First-principles data

r2SCAN meta-GGA predicts that the (100) surface plane of tetragonal MnRh<sub>5</sub>Cu<sub>2</sub> (I4/mmm) (3.8 Å thick film) (remark: doubtful) has a surface energy of 2.24 J/m2.